Simulation summary

TASK predicts that ZnTlGaSe2Te2 [C2] (on the lattice of ZnInGaSe2Te2) has a directionally averaged hole effective mass (harmonic mean) of 0.243 m_0.
optB86b-vdW predicts that ordered TiGa0.75Al0.25 [Pmm2] has a computed band-gap energy of 0.00 eV.